ordered Sn3.5Ge3Si0.5Pb (Pm, monoclinic)
functional: HISS
density of states within about 0.4 eV of the Fermi level: 0.028 states/eV per atom
energy of mixing from Sn7Ge6Si3 and Sn7Ge6Pb3 in the Pm structure: 11.17 meV/atom

Cu3Se2 (R32)
functional: DFT-PBEsol
density of states within about 0.4 eV of the Fermi level: 0.643 states/eV per atom
highest zone-centre vibration of the computed cell: 216.7 cm⁻¹

CaMgGe3 (Pmn2_1, orthorhombic)
functional: r2SCAN+D3(BJ)
density of states within about 0.4 eV of the Fermi level: 0.192 states/eV per atom

ordered Ta0.75Nb0.25S2 (R-3m, rhombohedral)
functional: vdW-DF-cx
density of states within about 0.4 eV of the Fermi level: 0.460 states/eV per atom

Mg2TaO3 (C2/m, monoclinic)
functional: optB88-vdW
density of states within about 0.4 eV of the Fermi level: 0.313 states/eV per atom

AlSnS2 (I4/mcm)
functional: DFT-HSE06
density of states within about 0.4 eV of the Fermi level: 0.261 states/eV per atom

In3SeS (P2/m, monoclinic)
functional: DFT-HSE06
density of states within about 0.4 eV of the Fermi level: 0.159 states/eV per atom
energy of mixing from In3Se2 and In3S2 in the R-3m structure: 5.025 meV/atom

HfMoGe (Pnma, orthorhombic), biaxially strained by +1.5% in the (100) plane
functional: r2SCAN+SOC
density of states within about 0.4 eV of the Fermi level: 0.420 states/eV per atom

Sc2Ge2Te7 (C2/m, monoclinic)
functional: mTASK
density of states within about 0.4 eV of the Fermi level: 0.313 states/eV per atom

Ag2In4Ni2Bi3Sb (C2)
functional: BEEF-vdW
density of states within about 0.4 eV of the Fermi level: 0.519 states/eV per atom

VMoP2 (Pmm2, orthorhombic), superlattice period 1 + 1
functional: PBEsol+SOC
density of states within about 0.4 eV of the Fermi level: 0.514 states/eV per atom

ordered Ge2.5Si1.5C3 (Cm, monoclinic)
functional: MS-PBEl
density of states within about 0.4 eV of the Fermi level: 0.098 states/eV per atom

SnZr3SeTe7 (Pm, monoclinic)
functional: SOGGA
density of states within about 0.4 eV of the Fermi level: 0.340 states/eV per atom

CeFeCoP2 (I-4m2, tetragonal)
functional: WC
density of states within about 0.4 eV of the Fermi level: 1.728 states/eV per atom

Pt2AgGa (P4/mmm, tetragonal)
functional: r2SCAN+SOC
density of states within about 0.4 eV of the Fermi level: 0.246 states/eV per atom

TaVIr6Al4 (I4/mmm)
functional: DFT-r2SCAN
density of states within about 0.4 eV of the Fermi level: 0.351 states/eV per atom